{"formula": "CdZn5Se5Te", "sg": "Cm", "xc": "PET-OMat-S+D3(BJ) (machine-learned potential)", "G_VRH [GPa]": 23.14, "VRH Young's modulus [GPa]": 61.19, "ν (Hill average)": 0.322}
{"formula": "tetragonal Si3C2Ge (100) surface", "sg": "I-4m2", "case": "t_film = 8.2 Å", "xc": "revPBE+D3(BJ)", "WF [eV]": 4.4}
{"formula": "tetragonal Sn3Si7", "sg": "I-4m2", "xc": "r²SCAN", "density of states N(E) averaged over approximately EF ± 0.4 eV [states/eV per atom]": 0.111}
{"formula": "orthorhombic In2BSb3 (100) surface", "sg": "Imm2", "case": "t_film = 6.3 Å", "xc": "GGA-PBEsol", "WF [eV]": 4.6}
{"formula": "Sn2GeSi5", "sg": "Amm2", "xc": "r²SCAN", "bulk modulus K [GPa]": 76}
{"formula": "WMo2S6", "sg": "Cm", "case": "sheet, 2 layers", "xc": "PBE+D3(BJ)", "nearest-neighbor distance averaged over all atoms [Å]": 2.402, "out-of-plane distance between the outermost atoms [Å]": 9.174, "average spacing between adjacent layers [Å]": 6.037}
{"formula": "monoclinic W2Mo2SeS7", "sg": "Cm", "case": "neutral V_S (site 1 of 7), 24-site supercell, all Δμ = 0 relative to the elemental phases", "xc": "PBE+D3(BJ)", "formation energy E_f [eV]": 3.4}
{"formula": "monoclinic Mo6C5 (110) surface", "sg": "C2/m", "case": "t_film = 8.8 Å", "xc": "r2SCAN+SOC", "WF [eV]": 4.0}
{"formula": "Ag2CuSn", "sg": "P21/m", "xc": "GGA-PBE", "density of states N(E) averaged over approximately EF ± 0.2 eV [states/eV per atom]": 0.247}
{"formula": "In6Te5S", "case": "atomically thin sheet", "xc": "HSE", "remark": "doubtful", "E_vac − E_CBM [eV]": 3.8}
{"formula": "wakefieldite (YVO4)", "case": "(110) surface, t_film = 5.0 Å", "xc": "LDA+U", "IP [eV]": 7.6}
{"formula": "wurtzite ZnS (10-10) surface", "case": "t_film = 10.0 Å", "xc": "HSE06@PBE", "IP [eV]": 6.8, "experiment": "ZnS (phase not stated): ionisation energy = 7.5 eV (photothreshold)"}